Simulation summary

DFT (PBEsol) run on amorphous SiO2 with 4.1 OH per nm², band of the O-H stretch of hydrogen-bonded OH bonded to Si (the lower in wavenumber of 2 such; one mode per cell) at the reacting site before the step O-H* + Si(nPr)(OMe)3 → O-Si(OMe)3* + C3H8, 1.5 nm² cell (remark: not checked against measurements; one small patch, and a learned potential made the glass; rough, from few k-points) finished: infrared band strength per cell, summed over the two in-plane axes = 2600 km/mol